Computed values

At the r2SCAN+rVV10//rev-vdW-DF2 level, atomic O adsorbed on W(110) (remark: the same calculation in rev-vdW-DF2 missed its lab check) shows a formation energy (against H2O(g) and H2(g)) of -2.01 eV. At the rev-vdW-DF2 level, the surface step CH3N(CH2)CH2O* + O* → CH3N(CH2)CHO* + OH* on the (111) face of copper (remark: not checked against measurements) shows a reaction energy (each species adsorbed separately) of -0.74 eV. According to PBEsol ΔSCF on r2SCAN+rVV10 geometries, a surface Ti atom (bonded to 5 N, and to F of the adsorbate; 0.1 Å above the adsorbate-free surface's top heavy atom) beside adsorbed atomic F on bare TiN(100) surface (coverage 0.86 per nm²) (remark: its lab check passed, but had no case like this; its calibration, in a metal, may not carry over) has a core-level Ti 2p3/2 binding energy (from the Fermi level, calibrated to one measured line) of 455.53 eV. At the RPBE level, the ruthenium vacancy on the Al/Ru-terminated (112) face of Ru2Al3 in the Os2Al3 structure (ideal cut, lowest-energy termination) (remark: the same calculation in r2SCAN missed its lab check on pure metals' adatoms; this ideal face wouldn't be stable in equilibrium; uses lower magnetic states in which it wasn't relaxed) shows a migration barrier (along [-110]) of 2.02 eV. According to rev-vdW-DF2, CH3 on Si/Ti-terminated Ti5Si3(0001) (remark: the program warned about an electronic state) has a zero-point energy change on adsorption of 0.13 eV, a net Bader charge on the adsorbate of -0.67 e, a work function change on adsorption (one adsorbate per 1.44 nm²) of -0.17 eV and a highest harmonic wavenumber of the adsorbate of 2712 cm-1. At the HSE06 level, V2GaC (P63/mmc) (remark: not checked against measurements; this method has a lower state, which isn't used) shows a Fermi surface area summed over both spins of 25.3 Å⁻², a mean Fermi velocity of 4.77 ×10⁵ m/s and a density of states at the Fermi level of 0.455 states/(eV atom). At the r2SCAN+rVV10 level, an N atom (bonded to 2 H and C, and to Zr of the surface; donating an H bond to O) of intact adsorbed aniline on (-111)-oriented monoclinic ZrO2 after surface hydroxylation (4.5 × 10¹⁴ OH/cm² in bridging sites) (coverage 0.75 per nm²) (remark: a bond of the surface opens) shows a shortest bond length N-H of 1.02 Å, a longest bond length N-H of 1.04 Å, a bond length N-C of 1.42 Å, a bond length N-Zr (to the surface) of 2.44 Å, a hydrogen-bond length from H to its acceptor (donated to O) of 1.84 Å and a height above the adsorbate-free surface's top heavy atom of 0.7 Å. According to scalar-relativistic CCSD(T), a free pair of neutral sodium and lanthanum atoms (lowest electronic state found, head-on collision, by centre-of-mass energy) (remark: not checked against measurements) has a distance of closest approach (at 10 eV) of 1.707 Å, a distance of closest approach (at 30 eV) of 1.379 Å, a distance of closest approach (at 100 eV) of 1.015 Å, a distance of closest approach (at 300 eV) of 0.764 Å, a distance of closest approach (at 1000 eV) of 0.525 Å and a distance of closest approach (at 3000 eV) of 0.3523 Å. According to LDA, B-doped wurtzite GaN with B on 8.33% of cation sites ((0001) film at -3% biaxial strain, one quasi-random Ga44B4N48 cell) (remark: the same calculation in r2SCAN+rVV10 missed its lab check) has an optical permittivity perpendicular to c of 5.43 and an optical permittivity along c of 5.90. At the ωB97X-D3(BJ) level, gaseous ZrCp(OH)⁻ (quartet, anion of: (cyclopentadienyl)(hydroxo)zirconium) (remark: a ground state's spin is unsure) shows a Hirshfeld charge on the Zr atom of -0.09 e, a Hirshfeld charge on the cyclopentadienyl ligand of -0.57 e, a Hirshfeld charge on the hydroxo ligand of -0.34 e, a Hirshfeld spin population on the Zr atom of 2.37, a Hirshfeld spin population on the cyclopentadienyl ligand of 0.59 and a Hirshfeld spin population on the hydroxo ligand of 0.04. According to harmonic transition-state theory on optB88-vdW//rev-vdW-DF2, the reaction SiH2F2* → SiH2F* + F* on Si-terminated NbSi2(10-12) (remark: the same calculation in rev-vdW-DF2 missed its lab check on barriers) has a log10 of the forward rate constant in s⁻¹ (200 °C) of 6.4, a log10 of the forward rate constant in s⁻¹ (300 °C) of 7.5, a log10 of the forward rate constant in s⁻¹ (400 °C) of 8.3, a log10 of the backward rate constant in s⁻¹ (300 °C, per site at unit coverages) of 7.0 and a log10 of the reaction probability per collision from the gas (300 °C) of -3.4. At the r2SCAN level, the fcc Ir(111) / Rh2Si-terminated MnP-type RhSi(101) junction (listed from the bottom up, matched at 12:3 surface cells, strained by up to 1.8%, close-packed rows parallel) (remark: an idealized interface) shows a net Bader charge per area of the lower Ir of -5.5 e/nm² and a net Bader charge per area of the upper RhSi of 5.5 e/nm². According to LAK on r2SCAN geometries, an O atom (bonded to 2 In and 2 Zn; 3.70 Å from the defect) at an O vacancy holding two H (charge +2; as one H on metal and a hydroxyl; the missing O was bonded to 2 In, 1 Ga and 1 Zn; nearest metals In at 2.0 Å, Zn at 2.1 Å, Ga at 2.3 Å, In at 2.8 Å and Zn at 3.2 Å) in amorphous InGaZnO4 (remark: such values missed their lab check; a learned potential made the glass) has a quadrupole coupling C_Q of ¹⁷O of -2.92 MHz. According to HSE06-D3//r2SCAN+rVV10, atomic F adsorbed on Si(100)-(2×1), with one Br on each dimer atom (coverage 0.85 per nm²) (remark: not checked against measurements; a bond of the surface opens) has an adsorption energy (negative if bound) of -3.44 eV and an adsorption energy (against half a free F2 molecule) of -2.66 eV. At the r2SCAN level, an O atom (bonded to 1 In and 2 Ga; 1.50 Å from the defect) at interstitial H (charge +1; as a hydroxyl; nearest metals Ga at 2.4 Å, Ga at 2.5 Å, In at 2.5 Å, In at 2.6 Å and Ga at 3.1 Å) in amorphous In-Ga oxide (In:Ga = 1:1) (remark: not checked against measurements; a learned potential made the glass; without the cell's charged background, about 0.2 eV higher per unit of positive charge; with the core hole its sign may differ) shows an initial-state O 1s binding-energy shift (relative to its element's mean in the defect-free film) of 0.32 eV and an initial-state O 1s binding-energy shift (relative to the same atom without the defect) of 0.34 eV. At the r2SCAN+rVV10//rev-vdW-DF2 level, the reaction Ti(N(CH3)2)4(g) + 1/2 [Al(N(CH3)2)3]2(g) + 1/2 H2(g) → TiAl(s) + 4 HN(CH3)2(g) + 3 CH3NCH2(g) (remark: this method missed its lab check, putting depositions too far uphill) shows an electronic reaction energy of 6.66 eV, a reaction free energy with each gas at 1 bar (200 °C) of 2.62 eV, a reaction free energy with each gas at 1 bar (300 °C) of 1.82 eV and a reaction free energy with each gas at 1 bar (400 °C) of 1.03 eV. According to RPBE//rev-vdW-DF2, the reaction MoO(OH)Br2* → MoOBr2* + OH* on Mo(321) (remark: this method puts whole depositions too far uphill; a pose with a barely broken bond is lower) has a reaction energy (each species adsorbed separately) of -0.61 eV. At the RPBE ΔSCF on r2SCAN+rVV10 geometries level, a surface Si atom (bonded to 3 Co and 2 Si, and to O of the adsorbate; 0.1 Å below the adsorbate-free surface's top heavy atom) beside intact adsorbed OH on (111)-oriented CoSi2 with a bare surface ending in the atomic planes Si, Co, Si (coverage 0.91 per nm²) (remark: its lab check passed, but had no case like this) shows a core-level Si 2p3/2 binding energy (from the Fermi level, calibrated to one measured line) of 99.70 eV and a core-level Si 2p3/2 binding-energy shift (relative to the substrate's own line) of 0.21 eV. At the HSE06 on r2SCAN geometries level, an O atom (bonded to 2 In and 1 Ga at 1.87 to 2.17 Å) in amorphous InGaZnO_x (In/Ga/Zn molar ratio 2/2/1) (defect-free, quenched sample 7) (remark: such values missed their lab check; a learned potential made the glass) shows a quadrupole coupling C_Q of ¹⁷O of 5.80 MHz. According to r2SCAN+rVV10, Sn_Ge in orthorhombic GeSe has a Bader charge of the Sn atom (defect charge 0) of 0.91 e. At the r2SCAN+rVV10 level, the 180° (010) wall between ferroelectric domains of Pca21 orthorhombic HfO2 (with the tetragonal pattern reversed and the polar layers shifted by half a cell, at -1% biaxial strain across the polar axis) (remark: not checked against measurements) shows a calculated band gap (of a single domain, on the supercell's k-mesh) of 4.99 eV, a calculated band gap (with the walls, on the supercell's k-mesh) of 4.17 eV, a valence band edge relative to a single domain's of 0.55 eV and a conduction band edge relative to a single domain's of -0.28 eV. At the r2SCAN+rVV10 level, an O atom (bonded to C and Si, and to Ir of the surface; one of 2 alike) of intact adsorbed Si(OEt)4 on pristine Ir(111) (coverage 0.98 per nm²) shows a bond length O-C of 1.46 Å, a bond length O-Si of 1.65 Å, a bond length O-Ir (to the surface) of 2.40 Å and a height above the adsorbate-free surface's top heavy atom of 2.4 Å. According to r2SCAN, diffusion of the Co vacancy along the coincidence interface of Si-terminated CoSi2(111) with Ru(0001) (matched at 7:13 surface cells, rotated by 5.2°, Ru strained by 2% and 2%) (remark: this method missed its lab check; an idealized interface) has a segregation energy from the same defect in bulk CoSi2 (negative if bound) of -0.46 eV. At the RPBE//rev-vdW-DF2 level, the decomposition of adsorbed SiIN(C(CH3)(NCH3))(CH3) to adsorbed SiN(C(CH3)(NCH3))(CH3) and adsorbed I over Ni-terminated δ-Ni2Si(100) (indexed with b < a < c) (remark: not checked against measurements; an adsorbate has partly split; the surface itself rearranges) shows a reaction energy (each species adsorbed separately) of -0.93 eV.